hexagonal GaCoSc in P63/mmc, hexagonal by r2SCAN => Curie Weiss temperature -251 K
trigonal Hg2RbCs3Cl8 in P-3m1, trigonal by r2SCAN+rVV10 => field gradient Vzz (Hg) -21.0 ×10²¹ V/m², field gradient's asymmetry (Hg) 0.00
orthorhombic Pt4RhNb in Cmmm, orthorhombic by r2SCAN => width of hyperbolic range 0.00 eV
Hf2Pd5Pt in Pbam by r2SCAN => field gradient Vzz (Hf) 2.03 ×10²¹ V/m², field gradient's asymmetry (Hf) 0.19, quadrupole coupling size (Hf) 165 MHz, highest NQR line (Hf) 35.2 MHz, field gradient Vzz (Pt) -16.5 ×10²¹ V/m², field gradient's asymmetry (Pt) 0.13
Nb2PdSe2S4 in C2/m by r2SCAN + SOC (remark: The undoped crystal's own electrons and holes change the coefficient by 10 μV/K or more up to 10²¹ per cm³ at 300 K, up to 10²¹ at 600 K and up to 10²¹ at 900 K, and the second set's often at heavier doping and lower temperature too. Those values, of which some even have their sign reversed, hang on the overlap, and on giving electrons and holes the same relaxation time. r2SCAN can close a real gap) => undoped Seebeck coefficient (second, 300 K) -10 μV/K
hexagonal MnMg14Y in P-6m2, hexagonal by r2SCAN + SOC => magnetic anisotropy constant 0.0032 MJ/m³, magnetic anisotropy energy 0.0074 meV per magnetic atom
tetragonal AuPt3Fe2 in P4/mmm, tetragonal by r2SCAN => field gradient Vzz (Au) 1.91 ×10²¹ V/m², field gradient's asymmetry (Au) 0.00, quadrupole coupling size (Au) 25.3 MHz, highest NQR line (Au) 12.6 MHz
Ba8NiAgAu2 in P2/m by r2SCAN => field gradient Vzz (Au) 4.70 ×10²¹ V/m², field gradient's asymmetry (Au) 0.81, quadrupole coupling size (Au) 62.2 MHz, highest NQR line (Au) 34.4 MHz
monoclinic V3FeO8 in Cm, monoclinic by r2SCAN+U => rms displacement at 298 K (O, a) 0.081 Å, rms displacement at 298 K (O, b) 0.084 Å, rms displacement at 298 K (O, c) 0.084 Å
orthorhombic Au2NiLa in Cmcm, orthorhombic, 197Au Mössbauer effect by r2SCAN => quadrupole splitting (Au) -0.77 mm/s, field gradient Vzz (Au) -7.12 ×10²¹ V/m², field gradient's asymmetry (Au) 0.35
MnAlSi in Pnma, holes by HSE06 + SOC => Seebeck coefficient at 900 K (doping 1e+18 per cm³) 797 μV/K, Seebeck coefficient at 900 K (doping 1e+19 per cm³) 599 μV/K, Seebeck coefficient at 900 K (doping 1e+20 per cm³) 402 μV/K, Seebeck coefficient at 900 K (doping 1e+21 per cm³) 219 μV/K
monoclinic Np2InRb3S6 in C2/m, monoclinic by r2SCAN+rVV10 => theoretical band gap with spin-orbit coupling 0.06 eV
rhombohedral ZrNBr in R-3m, rhombohedral, aluminum replacing zirconium (Al_Zr) by r2SCAN+rVV10 with HSE06 band edges (remark: further charges may be stable) => transition level above valence band (+2/-1) 0.34 eV, transition level below conduction band (+2/-1) 2.03 eV
trigonal Pu2N2Se in P-3m1, trigonal by r2SCAN => nearest neighbours (Pu–N) 2.25 Å, nearest neighbours (Pu–Se) 3.03 Å
amorphous Zn20Sn20O60 (at.%), cobalt at an interstitial site (Co_i) by HSE06 (remark: this method failed its lab check; a learned potential made the glass) => standard deviation over sites of the transition level above valence band (+3/+2) 0.14 eV
Co3RhIr2 in P21/m by r2SCAN + SOC => orbital moments (spins along [0.19 0 1], Rh) 0.032 μB, orbital moments (spins along [1 0 0.02], Rh) 0.057 μB